{"compound": "tantalum niobium tungsten carbide (TaNbWC3)", "space_group": "P-62c, no. 190", "method": "RPBE", "remark": "doubtful: it includes the strain energy of another functional's geometry", "ΔE vs. P-6 order [meV per atom]": 6.155}